Computed values

Within PBEsol, In2AlAs2Sb (space group Imm2) is found to have a calculated VBM–CBM gap of 0.00 eV.